Calculated properties

(101) face of α-cristobalite (SiO2) bearing 4.9 single silanols (≡Si–OH) per square nanometre, reaction O-H* + Si(OMe)4 + H2O → O-Si(OMe)3* + MeOH + H2O (first ligand exchange), 1.63 nm² cell by HSE06-D3(BJ)//r2SCAN+rVV10 with a ωB97M-V cluster correction (remark: r2SCAN+rVV10 missed its lab check on barriers; the saddle covers only part of the step) => forward barrier from the adsorbed state 1.32 eV, relative energy of the TS (separated reactants = 0) -0.55 eV, backward activation energy from the adsorbed product complex 1.30 eV